Simulation summary

With scalar-relativistic r2SCAN, we obtain for an isolated pair of neutral Li and V atoms (lowest electronic state found) a relative energy E_rel of the second-lowest vs. the lowest electronic configuration found at 0.07 Å of 0.56 eV, a relative energy E_rel of the second-lowest vs. the lowest electronic configuration found at 0.1 Å of 0.75 eV, a relative energy E_rel of the second-lowest vs. the lowest electronic configuration found at 0.125 Å of 0.23 eV, a relative energy E_rel of the second-lowest vs. the lowest electronic configuration found at 0.15 Å of 0.24 eV, a relative energy E_rel of the second-lowest vs. the lowest electronic configuration found at 0.2 Å of 0.62 eV and a relative energy E_rel of the second-lowest vs. the lowest electronic configuration found at 0.25 Å of 0.31 eV.
Calculations on PhSH adsorbed on dried amorphous SiO2, with strained, exposed Si and 1.4 free OH per nm² (coverage 0.69 per nm², intact) with ωB97M-V//r2SCAN+rVV10 (remark: the same calculation in r2SCAN+rVV10 missed its lab check; one small patch, and a learned potential made the glass; the surface is metastable, as it has a lower form) yield an adsorption energy (negative if bound) of -1.13 eV.
Calculations on monoclinic Nb6C5 (r2SCAN-relaxed structure, c < a < b) with DFT-PBEsol yield an average Fermi velocity of 4.49 ×10⁵ m/s.
Calculations on an F atom (in F4W; bonded to W, and to Ru of the surface; one of 2 alike) of the adsorbed product of the step WF5* → WF4* + F* (earlier: WF6 dissociates at its bond to F) on bare Ru(0001) (coverage 0.99 per nm²) with PBEsol ΔSCF on r2SCAN+rVV10 geometries (remark: not checked against measurements; the product may have lower forms) yield a F 1s binding energy shift relative to F bonded to W in gas-phase WF6 (work function of the adsorbate-free surface added) of -3.49 eV.
Calculations on gaseous TeCl4 (name: tellurium tetrachloride) with binary-encounter-Bethe (BEB) theory on Hartree-Fock orbitals with an ωB97M-V threshold (remark: not checked against measurements) yield a maximum total electron ionization cross section σ_max of 16.1 Å² and an electron energy at the ionization cross section maximum of 70 eV.
Calculations on Pb adatom on a free-standing graphene sheet with a C monovacancy edged by 3 N dopants, one on each rim site (where the atom settles on the sheet) with r2SCAN+rVV10 yield a Bader charge of Pb of 1.21 e, an atomic moment of lead by Hirshfeld analysis of 0.00 μB, a total spin moment of the cell of 0 μB and a nearest-neighbour Pb–N distance of 2.23 angstrom.
Calculations on a v_Si center in sinoite (disilicon dinitride oxide) (spin-1/2 center with charge -1 and roughly C1 symmetry) with DD-PBE0 on HSE06 geometries (remark: this charge is never the stable one) yield a total spin population on the N atoms of 0.90 electrons, a total spin population on the O atoms of 0.09 electrons and a total spin population on the Si atoms of 0.01 electrons.
With HSE06 ΔSCF on r2SCAN+rVV10 geometries, we obtain for an O atom (bonded to C, and to Hf of the surface; O-C 1.27 Å, O-surface Hf 2.20 Å) of intact adsorbed CoCp(CO)2 on hydroxylated monoclinic HfO2(-111) surface (2.3 terminal OH/nm², 2.3 bridging OH/nm²) (surface concentration Γ = 0.76 nm⁻²) (remark: not checked against measurements; a bond of the surface opens) a core-level O 1s binding-energy shift (relative to O bonded to C in gaseous CoCp(CO)2) of -2.66 eV.